[PET-MAD-S 1.6 (machine-learned potential)] ordered Ge0.5Si2.5N4 (Pm) (remark: without LO-TO splitting): maximum zone-center phonon frequency (no LO-TO splitting) = 1038 cm-1
[MACE-MPA-0 (machine-learned potential)] GaSc2N3 (Immm): polycrystalline shear modulus in the Voigt-Reuss-Hill approximation = 114.2 GPa, aggregate Young's modulus Y (VRH) = 286.8 GPa
[PBE+D3(BJ)] ordered Hf0.5Zr0.5Cl4 (P2), -1% (100) biaxial strain: distance from Cl to its farthest first-shell neighbor = 2.672 Å, relative change in the (100) interplanar spacing = 0.605 %
[EAM (force field)] AuPd (R-3m), -1% (0001) biaxial strain: strain-induced change in total energy = 2.317 meV/atom, mean in-plane stress σ∥ (positive = tensile) = -2.407 GPa
[SevenNet-l3i5 (machine-learned potential)] InGa4As5 (I-4m2): compression modulus = 57 GPa
[DFT-r2SCAN] BAs, 2D form: calculated band gap = 0.98 eV
[optB88-vdW] Na2TaNbO6 (P4/mmm): calculated band gap = 1.70 eV
[DFT-PBEsol] Ir3Ge7-type Mo3Sb7, [111] axis strained uniaxially by +0.5%: atomic volume = 21.8 Å³ per atom
[DFT-PBEsol] ordered Si3.5Ge1.5C2 (Imm2), -3% (001) biaxial strain: atomic volume = 13.5 Å³ per atom
[PET-OMat-S (machine-learned potential)] Cr2Hg4As3I3 (Pm), -0.75% (100) biaxial strain: atomic volume = 33.0 Å³ per atom
[MACE-MPA-0 (machine-learned potential)] ordered HgS0.5Se0.5 (P-4m2), -0.5% (001) biaxial strain: lowest Γ-point phonon frequency excluding acoustic modes (imaginary reported as negative) = 16.14 cm-1
[DFT-PBEsol] MoTa5N6 (P-31m) (remark: doubtful: it includes the strain energy of another functional's geometry): ΔEf = -1.07 eV/atom
[DFT-r2SCAN] SnSi5C6 (P3m1): length of lattice vector a = 3.159 Å, c = 15.59 Å, density = 4.080 g/cc, average nearest-neighbour interatomic distance = 1.897 Å, shortest Si–X distance (X in the first shell) = 1.839 Å, distance from Si to its farthest first-shell neighbor = 1.928 Å
[HSE06@PBE] AlLuLa2O6 (C2/m), [001] axis strained uniaxially by +0.8%: calculated band gap = 5.90 eV
[MACE-MPA-0 (machine-learned potential)] Bi2TeO6 (R-3): polycrystalline shear modulus in the Voigt-Reuss-Hill approximation = 13.84 GPa, aggregate Young's modulus Y (VRH) = 34.72 GPa, elastic tensor component C11 = 45.28 GPa, elastic tensor component C12 = 30.95 GPa, elastic tensor component C13 = -4.08 GPa, elastic tensor component C33 = 75.70 GPa
[LAK] AuAg12In3 (Pmmm) (remark: doubtful: it includes the strain energy of another functional's geometry): ΔEf = 0.03 eV/atom